Calculated properties

HSE predicts that Re on Nb's site in ferroelectric LiNbO3 (space group R3c) (remark: spin-orbit coupling matters here, and is left out; less sure for a partly filled d or f shell; a charge may not be stable; the host's gap is unsure) has a trap level Et − Ev (+/0) of 3.27 eV, a trap depth Ec − Et (+/0) of 1.86 eV, a trap level Et − Ev (0/-) of 3.45 eV and a trap depth Ec − Et (0/-) of 1.68 eV. r²SCAN gives the recoil ejection of SiHF from the surface of Si₀.₅Ge₀.₅(100)(2×1) with one H at each end of every dimer, after taking up 3.3 × 10¹⁴ HF/cm² (SiHF with 2 Si-Ge bonds to the surface given a translational kick straight out along the normal, its Si starting 3.13 Å under the highest atom, in a 1.22 nm² cell at 0 K) (remark: not checked against measurements) an energy to remove a neutral SiHF fragment to infinity without any relaxation of 4.15 eV. B3LYP-D4/C-PCM predicts that the first transition state in the aqueous cleavage of the Mo-O bond of MoO2(OH)-OMoO2OH (a cluster model of MoO3) by H3PO4 (3 further explicit waters, etchant at 1 mol/L, a path on which the metal first binds the new group; at this point: Mo-O forms and H transfer) has a Mo–O distance to the leaving group of 1.987 Å, a magnitude of the unstable-mode frequency of 478 1/cm, a r(Mo–O, forming) of 2.564 Å and a bond angle between the attacking and departing groups of 78 °. r²SCAN predicts that an In atom (bonded to 5 O; 3.31 Å from the defect) at an O vacancy holding two H (charge +2; as one H on metal and a hydroxyl; the missing O was bonded to 2 In and 2 Ga; nearest metals Ga at 2.0 Å, In at 2.3 Å, Ga at 2.3 Å, In at 3.0 Å and In at 3.3 Å) in non-crystalline In-Ga oxide of metal composition In:Ga = 1:1 (remark: such values missed their lab check, which had only other elements; a learned potential made the glass) has an indium-115 quadrupolar coupling C_Q of -141 MHz and a ηQ of 0.57. HISS gives a regular Zr-O bond near the o-Hf₀.₅Zr₀.₅O₂(100)/a-SiO₂ interface (0.6 Å into the orthorhombic Hf0.5Zr0.5O2 from interface 1, total charge 0, reaction: Zr-O + H2O → Zr-OH + H-O) (remark: one path at one site in one model; not checked against measurements) a ΔEIS vs. neutral site + H₂O(g) of 0.03 eV and a final-state energy relative to the isolated neutral site and gas-phase H₂O of -0.44 eV. RPBE on r2SCAN+rVV10 geometries gives the Rh(111)/Pca2_1-Hf₀.₅Zr₀.₅O₂(111)/Rh(111) junction in short circuit (6 cation planes thick, ordered alloy, fcc Rh strained to fit the film, abrupt single-domain model, polarization counted from cubic fluorite, with 1/2 H added for each outermost cation at its top interface, at the bottom electrode) (remark: the same calculation in r2SCAN+rVV10 missed its lab check; includes any change in the interface's bonding) a ΔΦB for electrons (P away from electrode − P toward electrode) of -0.11 eV. RPBE gives Y diffusion in bulk hcp Ru (remark: the same calculation in r2SCAN missed its lab check) a migration barrier of the Y_Ru–V_Ru complex of 2.15 eV. HSE gives Mn on Hf's site in HfSiO4 (space group I41/amd) (charge 0, spin 3/2, about C2v symmetry, nucleus: Mn with 6 O at 1.91 to 2.11 Å, part of the defect and with the most spin) (remark: transition-metal guests' couplings missed their lab check; the orbital term is left out, and may be large) a ⁵⁵Mn isotropic hyperfine coupling constant of -141 MHz and an axial hyperfine constant b(⁵⁵Mn) (A∥ = A_iso + 2b) of 5.79 MHz. LAK ΔSCF on r2SCAN geometries gives a metal with a share of the trapped electrons at an O vacancy holding one H (charge -1; with two electrons trapped on metals) in amorphous Ga2O3 (remark: not checked against measurements; a learned potential made the glass; without the cell's charged background, about 0.2 eV higher per unit of positive charge; some sites aren't minima in HSE06; some sites include a lasting rearrangement of the glass) an average Ga 2p binding energy shift of the 8 Ga atoms coordinated by 4 O, with respect to the Ga average in the defect-free film of -0.64 eV. PBEsol on r2SCAN geometries gives Sn migration by the vacancy mechanism in HfC (space group Fm-3m) (on Hf's site, paired with a vacancy of Hf, rich limits set by the pure elements or spontaneous vacancies, ignoring other compounds) (remark: the same calculation in r2SCAN missed its lab check; a lower resting form isn't counted; a lower path may be missing; diffusion in real samples may be far faster) an activation energy for diffusion including vacancy formation in the hafnium-rich limit of 12.40 eV and an activation energy for diffusion including vacancy formation in the carbon-rich limit of 11.18 eV. binary-encounter-Bethe (BEB) theory on G0W0 levels//ωB97X-D3(BJ) gives gaseous Ru(dmbd)(CO) (name: carbonyl(2,3-dimethylbutadiene)ruthenium) (remark: not checked against measurements) a peak total electron-impact ionisation cross-section of 27.3 Å² and a position of the maximum in the electron ionisation cross-section of 73 eV. rev-vdW-DF2 predicts that the elementary step AlI* → Al* + I* on the mixed Al/Co-terminated CoAl(110) surface bearing 6.6 pre-adsorbed O per nm² (slab area 0.91 × 10⁻¹⁴ cm² per cell) (remark: this method missed its lab check on clean surfaces' barriers) has an activation barrier relative to the adsorbed reactant of 0.78 eV and a reverse barrier height, Eb,rev, from products at infinite separation on the surface of 0.46 eV. r2SCAN+rVV10 predicts that the band of the Mo-O stretch of O bonded to Mo (one mode per cell) at the reacting site after the step O-H* + MoO2Cl2 → O-MoO2Cl* + HCl on hydroxylated m-ZrO₂(001) surface at a bridging OH coverage of 7.5 nm⁻² (computational cell 1.1 nm² in area) (remark: not checked against measurements; the product may have lower forms) has a surface-normal component of the infrared intensity per cell of 80 km/mol. LAK with a full core hole on r2SCAN geometries predicts that an O atom (of a hydroxyl; neighbours Ga at 1.89 Å (which has 4 O), In at 2.33 Å (6 O), In at 2.35 Å (6 O); H at 1.003 Å; 1.0 Å from the defect) at interstitial H (charge +1; as a hydroxyl; nearest metals Ga at 2.3 Å, In at 2.4 Å, Ga at 2.6 Å, In at 3.0 Å and In at 3.4 Å) in non-crystalline In-Ga oxide of metal composition In:Ga = 2:1 (remark: such values missed their lab check; a learned potential made the glass) has an O K-edge XAS onset shift vs. the same atom in the defect-free structure of 1.82 eV and a shift of the intensity-weighted mean energy of the O K-edge absorption vs. the same atom with the defect absent of 0.93 eV. PBEsol ΔSCF on r2SCAN geometries gives a niobium–oxygen defect pair (NbMo–OS) in 2H-molybdenum disulfide (2H polytype, at the measured lattice, charge -1, atom: Nb with 1 O at 2.08 Å and 5 S at 2.44 to 2.45 Å, part of the defect) (remark: such values missed their lab check, which had only other elements) a Nb 3d core-level binding energy shift relative to substitutional Nb on the Mo site in charge state -1 of 0.22 eV. r2SCAN+rVV10 on rescaled r2SCAN geometries predicts that B bound to the Si vacancy in vanadium disilicide (space group P6₂22) (boron with 5 Si and 5 V in its coordination shell) (remark: not checked against measurements) has a ZPE-uncorrected E_bind(B_i–vacancy) with attraction taken as positive of 2.35 eV and a B–vacancy binding energy (relative to interstitial B, positive for attraction, with r2SCAN ZPE correction) of 2.42 eV.